With rev-vdW-DF2//r2SCAN+rVV10, we obtain for the reaction SnH4(g) → SnH3* + H* (dissociative adsorption) at neighbouring atoms of two dimers in one row (bare Si and bare Si) on clean Si(001)-2×1 (2.36 nm² cell) (remark: not checked against measurements) an adsorption energy before reaction (negative if bound) of -0.62 eV.